crystal, space group, case, method, remark, result
a shorted capacitor of polar (Pca21) Hf0.5Zr0.5O2 (111) between Pt(111) electrodes, -, "6 cation planes thick, ordered alloy, fcc Pt strained to fit the film, abrupt single-domain model, polarization counted from cubic fluorite, with Si in place of all the outermost cations at its top interface, polarized away from the top interface", r²SCAN+rVV10, not checked against measurements; an electrode reconstructed; the film became distorted at an interface, "out-of-plane zero-field polarization of the structure at the film center, relative to cubic fluorite 16.5 μC/cm²; out-of-plane strain ε33 at the film's midplane (reference: bulk at the same in-plane lattice) 0.3 %"
BN, F-43m, "Mg on B's site, charge +1, spin 1, about C3v symmetry", DD-PBE0 on HSE06 geometries, such values missed their lab check; probably depends on the cell's size; not corrected for spin contamination, ZFS parameter D (spin-spin only) 1573 MHz; magnitude of the transverse zero-field splitting from dipolar spin-spin coupling alone 0.00 MHz
adsorbed MoF6 on the Si-terminated tetragonal-phase MoSi2(112) slab with a preadsorbed CH3 coverage of 6.5 nm⁻², -, surface cell area 1.24 nm², RPBE//rev-vdW-DF2, "the same calculation in rev-vdW-DF2 missed its lab check on clean surfaces; the surface itself rearranges; the layer rearranges into a higher form than its reference, and a lower one may exist; the layer has a lower arrangement that the search missed; may include a further rebuilding of the surface", "adsorption energy, with more negative values meaning stronger binding 0.18 eV"
α-quartz SiO2(10-10) with 7.6 vicinal silanols per 100 Å², -, "etch step (*O)2SiF2 + HF(g) → (*O)SiF3 + *OH (HF breaking the Si-O back bond, with a neighbouring group of the surface as the proton's relay; once the site has reacted with 1 HF), 1.31 nm² surface cell", rev-vdW-DF2//r²SCAN+rVV10, r2SCAN+rVV10 missed its lab check on barriers, reaction barrier measured from the adsorbed initial state 1.28 eV; transition-state energy relative to the separated reactants 0.56 eV; energy barrier for the reverse reaction 0.99 eV
pre-reaction complex of the gas-phase protolysis W(OH)3Cl2 + H2O → W(OH)4Cl + HCl, -, total electron spin 1/2, ωB97X-D3(BJ), -, "entropy minus the summed entropies of the isolated reactants, all at 1 bar and 298 K -138.6 J/(mol K); sum of Hirshfeld charges on the atoms of the first reactant -0.21 e; net spin population (α − β) on the first reactant moiety 0.98"
C-type yttrium oxide, -, "oxygen–yttrium divacancy (V_O–V_Y), charge -3, on the Y site with 6 O at 2.28 Å, atom: Y with 5 O at 2.21 to 2.42 Å, 2.3 Å from the defect", HSE06 ΔSCF on r²SCAN geometries, "such values missed their lab check, which had only other elements", Y 3d BE shift referenced to the same crystallographic site in the pristine host -1.65 eV; Y 3d BE shift referenced to the mean over Y sites in the pristine host -1.68 eV
amorphous Ga2O3, -, "O atom (of a hydroxyl; neighbours Ga at 1.89 Å (which has 4 O), Ga at 1.92 Å (4 O); H at 0.973 Å; 0.97 Å from the defect) at interstitial H (charge +1; as a hydroxyl; nearest metals Ga at 2.4 Å, Ga at 2.5 Å, Ga at 2.7 Å, Ga at 3.0 Å and Ga at 3.5 Å)", r²SCAN with a full core hole, such values missed their lab check; a learned potential made the glass; includes a lasting rearrangement of the glass, defect-induced shift of the same atom's O K-edge onset 1.51 eV; shift of the intensity-weighted mean energy of the O K-edge absorption vs. the same atom with the defect absent 0.73 eV
theta-alumina, -, "interstitial hydrogen atom (H_i), overall spin moment 0 μB when the defect charge is +1, 1 μB when it is 0", DD-r²SCAN, one charge is never the lowest (negative U); from an extrapolated curve; such values missed their lab check, "Franck–Condon shift dFC in charge state 0, from the geometry of charge state +1 2.76 eV; Huang-Rhys parameter for charge state 0, from the relaxed geometry of charge state +1 35"
platinum dialuminide, Fm-3m, sodium-on-platinum substitution (Na_Pt), PBEsol on r²SCAN geometries, not checked against measurements, solution energy of Na relative to bulk Na and bulk Pt 4.41 eV
SiCl4* → SiCl3* + Cl* on Ru/Si-terminated CsCl-type RuSi(110) with 12.3 F/nm² preadsorbed, -, surface cell area 0.97 nm², harmonic transition-state theory on optB88-vdW//rev-vdW-DF2, "the same calculation in rev-vdW-DF2 missed its lab check on clean surfaces' barriers; the surface itself rearranges; the layer rearranges into a lower form than its reference; an adsorbed state may be short-lived; the layer has a lower arrangement that the search missed; counts from the reactant's rearranged layer; the top may be too high, as its layer is in a higher form than the reactant's; may include a further rebuilding of the surface; only an estimate, as no saddle converged; DFT didn't follow the whole path", log10 of the forward rate coefficient in s⁻¹ at 200 °C -27.8; log10 of the forward rate coefficient in s⁻¹ at 300 °C -21.1; log10 of the forward rate coefficient in s⁻¹ at 400 °C -16.4
amorphous Ga-Zn oxide (Ga:Zn = 5:1), -, "O atom (bonded to 3 Ga at 1.78 to 2.09 Å), defect-free, quenched sample 3", r²SCAN, such values missed their lab check; a learned potential made the glass, ¹⁷O C_Q 5.88 MHz; EFG asymmetry parameter η 0.33
ordered In0.5Al0.5P, P-4m2, interstitial tantalum atom (Ta_i), HSE06, a lower state may be missing; this method missed its lab check on levels, "ZPL for capture of a valence-band hole (initial charge state +1) 1.15 eV; Franck-Condon shift dFC for capture of a hole by a center of charge +1 0.16 eV; mean phonon energy of the q → q + 1 hole-capture transition with q = +1 38 meV; lower-bound estimate of the Huang–Rhys parameter S for hole trapping in charge state +1 4.2; classical energy barrier for hole capture by multiphonon emission at charge +1 1.52 eV; free-to-bound emission peak (radiative hole capture, initial q = +1) 0.99 eV"
"outward N diffusion at the RhSi(011) surface (MnP structure, Si termination)", -, "b < a < c setting, least strongly bound N of an adlayer of 5.1 nm⁻² (4/cell), others kept on the surface, most stable subsurface site (≤ 2.15 Å deep) → most stable surface site", BEEF-vdW + harmonic transition-state theory on rescaled rev-vdW-DF2 geometries and vibrations, not checked against measurements; the saddle leads to a state with another adatom moved, log₁₀(k/s⁻¹) at 200 °C 2.4; log₁₀(k/s⁻¹) at 300 °C 4.3; log₁₀(k/s⁻¹) at 400 °C 5.6
(0001) surface of β-Si3N4 bearing 6.0 NH2 and 6.0 NH per square nanometer, -, "band of the antisymmetric N-H stretch of hydrogen-bonded NH2 bonded to Ru and Si (one mode per cell) at the reacting site after the step Ru(dmbd)(CO)3 → Ru(dmbd)(CO)2* + CO (dmbd = 2,3-dimethylbutadiene), cell area 1.5 nm²", PBEsol, the product may have lower forms, mean bond length ⟨r⟩ of the stretching bonds 1.030 Å
trimolybdenum silicide, Pm-3n, "W impurity, chemical potentials bounded by the elemental phases or spontaneous vacancy formation, competing compounds not considered", RPBE on r²SCAN geometries, the same calculation in r2SCAN missed its lab check; this route is in doubt, "equilibrium activation energy Q for diffusion via Mo vacancies in the Mo-rich limit, measured from its lowest-energy site 5.00 eV; Q (V_Mo mechanism, equilibrium, Si-rich, from the most stable site) 4.59 eV"
"heavily tin-doped GaN (P63mc, 2.78% of the nitrogen replaced, 1.2×10²¹ dopant atoms/cm³)", -, "without spin-orbit coupling, periodic arrangement of neutral dopant atoms, undoped bulk r2SCAN cell dimensions", LAK on r²SCAN geometries, not checked against measurements, calculated forbidden energy gap of the dopant-free host 2.704 eV